Simulation summary

Compound; Space group; System; Method; Remark; Result; experiment
monoclinic Sb2S3; P2_1/c, #14; nanosheet, thickness 1 layer; HSE06+D3; -; calculated smallest direct gap 2.999 eV; bulk Sb2S3 (Pnma): smallest direct gap 1.72 eV (single crystal, direct, optical absorption)
tetragonal Ti3RhZn2; P4mm, #99; -; r2SCAN+D3(BJ); -; volume 14.9 Å³/atom; -
rhombohedral InGa2B2Sb5; R3m, #160; -; r2SCAN meta-GGA; -; volume 25.6 Å³/atom; -
rhombohedral Ga2Al5P4Sb3; R3m, #160; point defect Sn_Al (site 1 of 5), x_Sn = 5%; r2SCAN meta-GGA; doubtful: the k-mesh, or the interpolation on it, may be too coarse; mean distance from the doped site to its 4 nearest neighbours 2.581 Å; -
(110)-oriented orthorhombic BaVS3 surface; Cmc2_1, #36; film thickness 11.5 Å; r2SCAN meta-GGA; doubtful: this method may have relaxed the cell to another structure than the given one; electron affinity 3.30 eV; -
B2 ZrCo; -; point defect Zr_Co^×, periodic cell with 32 atoms; r2SCAN meta-GGA; "not the ground state; doubtful: two programs disagree under PBEsol"; "net spin moment of the cell 15.95 μB; largest spin moment on one atom 1.444 μB"; -
trigonal GaAl5N4P2; P3m1, #156; point defect Ge_P (next to 4 Al), 1 of 8 replaced; r2SCAN+D3(BJ)-ATM; doubtful; substitution energy 2.02 eV; -
monoclinic HfZr3Ta2N6; Cm, #8; point defect Zr_Ta^× (site 2 of 2), 36-site supercell, all Δμ = 0 relative to the elemental phases; r2SCAN meta-GGA; -; formation energy -1.36 eV; -
monoclinic HfGeO4; C2/c, #15; point defect Ge_Hf^×, 24-site supercell, all Δμ = 0 relative to the elemental phases; DFT (PBEsol); doubtful: it relaxed to a cell whose proportions differ from the given one's by over 8%; formation energy 7.80 eV; -
monoclinic Ag6ZnGa5; C2/m, #12; point defect Ga_Ag^× (site 2 of 2), periodic cell with 36 atoms; r2SCAN meta-GGA; -; density of states within about 0.4 eV of the Fermi level 0.311 states/eV per atom; -
Ca2PbI6; P-31m; -; DFT-LDA; -; mean electron effective mass 0.88 m_e; -
WC-type ZrSe; P-6m2, #187; -; DFT (PBEsol); -; "elastic constant C44 132.2 GPa; Poisson's ratio (Hill average) 0.245; longitudinal speed of sound in a polycrystal 5.731 km/s; transverse speed of sound in a polycrystal 3.330 km/s; elastic Debye temperature 409.0 K"; -